1. bare, unpassivated (110) RuAl, surface Ru atom (bonded to 6 Al and 4 Ru, and to O of the adsorbate; 0.1 Å above the adsorbate-free surface's top heavy atom; one of 4 alike) beside intact adsorbed RuO4, coverage 1.00 × 10¹⁴ cm⁻²: r²SCAN+rVV10 (remark: partly dissociated, with a bond stretched by over 18%; at best metastable, as a reacted form is lower) smallest bonded Ru–Al distance 2.49 Å, distance from Ru to its farthest bonded Al neighbor 2.66 Å, Ru-Ru bond length (min) 2.94 Å, longest Ru-Ru bond distance 3.07 Å, d(Ru–O_ads) 2.08 Å